Calculations on Ni5Cu4 (space group I4/mmm) with HSE12s (remark: doubtful: the run may have ended in a false, metastable or unconverged electronic or spin state) yield a magnetic moment of 0.43 μB/atom.